Simulation summary

| Formula | Symmetry | System | Functional | Remark | Result |
|---|---|---|---|---|---|
| AuCu3-type YSn3 | Pm-3m | - | r²SCAN | doubtful | density of states within about 0.4 eV of the Fermi energy 0.445 states/eV per atom |
| MoSn3S8 | R-3m, rhombohedral | -1.2% biaxial strain in the (11-20) plane | RPBE | doubtful: the run may have ended in a false, metastable or unconverged electronic or spin state | density of states within about 0.4 eV of the Fermi energy 0.477 states/eV per atom; maximum local spin moment 0.000 μ_B |
| NbMoSSe3 | P3m1, trigonal | - | r²SCAN | - | density of states within about 0.4 eV of the Fermi energy 0.396 states/eV per atom |
| TaNbC2 | C2/m, monoclinic | on the lattice of TaWC2 | LDA | - | density of states within about 0.4 eV of the Fermi energy 0.336 states/eV per atom |
| NbMo3S8 | Pmm2, orthorhombic | +1.2% biaxial strain in the (010) plane | PBE+D3(BJ) | - | density of states within about 0.4 eV of the Fermi energy 0.236 states/eV per atom; E_strain 3.808 meV/atom; avg. in-plane stress (+ = tension) 3.088 GPa |
| HfTi3Si8 | Imm2, orthorhombic | - | LDA (VWN) | - | density of states within about 0.4 eV of the Fermi energy 0.293 states/eV per atom |
| TiVCo2Si2 | P21/m, monoclinic | +2% biaxial strain in the (001) plane, other dimensions held | LDA | doubtful: the average over energy may be far from the value at the Fermi level itself, and can even change the other way | density of states within about 0.4 eV of the Fermi energy 0.779 states/eV per atom |
| W2GeSi3 | Pm, monoclinic | -1.5% uniaxial strain along [001] | r²SCAN | - | density of states within about 0.4 eV of the Fermi energy 0.119 states/eV per atom; E_strain 4.752 meV/atom; uniaxial stress (+ tensile, − compressive) -7.373 GPa |
| HfTaMoC3 | C2/m | - | vdW-DF-cx | - | density of states within about 0.4 eV of the Fermi energy 0.380 states/eV per atom; total energy with respect to the Imm2-ordered phase -5.553 meV/atom |
| WGeSi | Cm | +0.8% uniaxial strain along [001] | r²SCAN | - | density of states within about 0.4 eV of the Fermi energy 0.155 states/eV per atom |
| Al4N3As | P3m1, trigonal | - | PBE+D3(BJ) | doubtful: the cells may differ in a second way, such as a distortion that only some of them made, so their differences needn't come from the stated change | density of states within about 0.4 eV of the Fermi energy 0.164 states/eV per atom |
| V2S3Se | P3m1 | - | LDA | - | density of states within about 0.4 eV of the Fermi energy 0.690 states/eV per atom; spin polarization near the Fermi level -6.71 %; maximum local spin moment 0.503 μ_B |
| WNb2ReS8 | Pmm2 | -3% biaxial strain in the (001) plane | GFN1-xTB (tight binding) | doubtful: it relaxed to a cell whose proportions differ from the given one's by over 8% | density of states within about 0.4 eV of the Fermi energy 0.422 states/eV per atom; E_strain 13.84 meV/atom; avg. in-plane stress (+ = tension) -5.173 GPa |
| Hf3Ta2NbC6 | C2/m, monoclinic | +2% biaxial strain in the (001) plane, other dimensions held | GGA-PBE | - | density of states within about 0.4 eV of the Fermi energy 0.297 states/eV per atom; E_strain 18.86 meV/atom; avg. in-plane stress (+ = tension) 12.35 GPa |
| MoCoAl10 | R-3, rhombohedral | -1.5% uniaxial strain along [1-100] | GGA-PBE | - | density of states within about 0.4 eV of the Fermi energy 0.451 states/eV per atom |
| Nb2MoVO8 | Pm, monoclinic | +2% uniaxial strain along [100], other dimensions held | GGA-PBEsol | - | density of states within about 0.4 eV of the Fermi energy 0.515 states/eV per atom; spin polarization near the Fermi level 18.15 %; maximum local spin moment 1.401 μ_B; E_strain 4.109 meV/atom; uniaxial stress (+ tensile, − compressive) 6.492 GPa |
| ZrTi3Se5Te3 | P3m1, trigonal | - | LDA | doubtful: the average over energy may be far from the value at the Fermi level itself, and can even change the other way | density of states within about 0.4 eV of the Fermi energy 0.409 states/eV per atom |
| Ta4WZrC6 | P3m1, trigonal | - | GGA-PBEsol | - | density of states within about 0.4 eV of the Fermi energy 0.322 states/eV per atom |
| TiTa2Nb3N6 | P3m1 | +1.6% biaxial strain in the (0001) plane, other dimensions held | r²SCAN | - | density of states within about 0.4 eV of the Fermi energy 0.296 states/eV per atom; E_strain 13.24 meV/atom; avg. in-plane stress (+ = tension) 12.08 GPa |
| pyrite-type NiAs2 | Pa-3, cubic | - | GGA-PBE | - | density of states within about 0.4 eV of the Fermi energy 0.303 states/eV per atom |
| InAgO | P-42m, tetragonal | - | PBE+D3(BJ) | - | density of states within about 0.4 eV of the Fermi energy 0.211 states/eV per atom |
| Mn3PtTe4 | C2/m, monoclinic | spins alternating (010) planes | LDA | - | density of states within about 0.4 eV of the Fermi energy 0.855 states/eV per atom; maximum local spin moment 3.250 μ_B; total energy relative to the ferromagnetically initialized calculation 4.66 meV per Mn atom |
| Pd4PbSi | Pmmn | - | r²SCAN | - | density of states within about 0.4 eV of the Fermi energy 0.464 states/eV per atom |
| MnFePdNi9 | Amm2, orthorhombic | - | GGA-PBEsol | - | density of states within about 0.4 eV of the Fermi energy 1.157 states/eV per atom; spin polarization near the Fermi level -34.93 %; maximum local spin moment 3.156 μ_B |